First-principles data

compound, symmetry, case, method, density of states within about 0.2 eV of the Fermi level [states/eV per atom], spin polarisation near the Fermi level [%], largest spin moment on one atom [μB]
SnGaIr₂Fe₄, "P4̄m2, no. 115", using the Fe₄Ir₂GaGe cell parameters, MVS, 0.617, -44.93, 3.064